Calculated properties

formula	symmetry	method	calculated density [g/cm^3]	decomposition energy ΔE_d (compound minus competing phases) [meV atom⁻¹]	cohesion energy [eV/atom]	electronic density of states at the Fermi level N(E_F) [per eV per atom]
La2SnTe	R-3m	r²SCAN	6.11	12	4.77	0.15